Calculated properties

r²SCAN+rVV10 run on PtPd6Au intermetallic [No. 123], copper on the platinum site, substitution level 1/4 finished: substitutional energy = -0.2 eV
hybrid DFT (HSE06) run on Ag2Cu3 intermetallic [No. 123], (1 0 1) face, 8.3 Å thick film finished: computed bandgap = 0.0 eV
EAM (force field) run on NiCu4 intermetallic [No. 139], (1 0 1) face, 9.9 Å thick film finished: E_surf = 2.4 J/m²
evGW0@r²SCAN run on RbK2Bi intermetallic [No. 225] finished: computed max. energy gap near E_F = 0.886 eV, computed energy of the lowest unoccupied state relative to the highest occupied state = 0.886 eV
EV93 run on Zr2IrCo3 intermetallic [No. 166] finished: density of states within about 0.4 eV of the Fermi energy = 1.218 states/eV per atom
Stillinger-Weber (force field) run on Cd1 Hg1 Se1 Te7 Zn6 [No. 8] finished: K_0 = 53 GPa
hybrid DFT (HSE06) run on Li3Tl2Br5 (lithium thallium bromide) [No. 12], (0 1 0) face, 6.3 Å thick film finished: valence band maximum below the vacuum level = 6.8 eV
DFT (r2SCAN) run on Cl1 F2 Ge1 Rb1 [No. 11], bromine on the chlorine site, substitution level 1/6 finished: substitutional energy = 0.4 eV
DFT (r2SCAN) run on copper germanium telluride [No. 8] finished: Debye temperature from elastic wave velocities = 227.5 K
DFT (PBEsol) run on Sn2Zr3Se8 (tin zirconium selenide) [No. 12] finished: Debye temperature from elastic wave velocities = 190.5 K
DFT (r2SCAN) run on Ir3Co intermetallic [No. 166], (11-20) face, 6.7 Å thick film finished: density of states within about 0.2 eV of the Fermi energy = 1.012 states/eV per atom, spin polarization near E_F = -8.76 %, maximum local spin moment = 2.158 μ_B
DFT (r2SCAN) run on BaRu2BP [I4mm] finished: computed bandgap = 0.0 eV
BEEF-vdW run on Ti3WAl2C2 (titanium tungsten aluminum carbide) [No. 156] finished: density of states within about 0.4 eV of the Fermi energy = 0.401 states/eV per atom
hybrid DFT (HSE06) run on MgHf2In3 [Cmmm] finished: computed bandgap = 0.0 eV
DFT (PBEsol) run on Pd2InS3 (palladium indium sulfide) [No. 164], lead on the indium site, substitution level 1/6 finished: substitutional energy = 0.4 eV
DFT (r2SCAN) run on ScHf6N8 [Fm-3m], neutral Hf vacancy, 30-atom cell, from the pure elements finished: formation enthalpy = 5.1 eV
DD-PBE0 run on Al2 B1 Ga1 P4 [No. 156], neutral missing boron atom, calculated in a cell of 32 atoms (remark: doubtful: the moment doesn't fit the electron count, so bands are partly filled on this k-mesh) finished: computed max. energy gap near E_F = 0.652 eV, computed energy of the lowest unoccupied state relative to the highest occupied state = 0.000 eV, net spin magnetization integrated over the cell = 0.500 μ_B, maximum local spin moment = 0.118 μ_B
rVV10 run on AgS2 (silver sulfide) [No. 69], sheet, 2-layer-thick film finished: cleavage energy E_cl = 0.4 J/m²
DFT (PBEsol) run on Hf5In2 intermetallic [No. 12], (1 0 0) face, 6.3 Å thick film finished: density of states within about 0.2 eV of the Fermi energy = 1.132 states/eV per atom
hybrid DFT (HSE06) run on NaMoF6 (sodium molybdenum fluoride) [No. 225], (0 0 1) face, 8.3 Å thick film (remark: doubtful: this k-mesh is coarse for a metal) finished: valence band maximum below the vacuum level = 7.5 eV
DFT (PBEsol) run on C1 Se3 Te4 Y8 [No. 166] finished: density of states within about 0.4 eV of the Fermi energy = 0.359 states/eV per atom
DFT (r2SCAN) run on NiAu2Sn4 intermetallic [No. 12], (0 0 1) face, 17.3 Å thick film finished: density of states within about 0.2 eV of the Fermi energy = 0.398 states/eV per atom
r²SCAN+SOC run on Ti2Ag [I4/mmm] finished: computed bandgap = 0.0 eV
DFT (PBEsol) run on DyOF [R-3m], (0001) surface, 12.6 Å film finished: electron work function = 4.5 eV